{"formula": "Pb3Zn3Te4Se2", "sg": "P1, triclinic", "xc": "HSE06 hybrid DFT", "remark": "doubtful: it includes the strain energy of another functional's geometry", "energy of mixing from PbZnSe2 and PbZnTe2 in the R3m structure [meV/atom]": 3.883}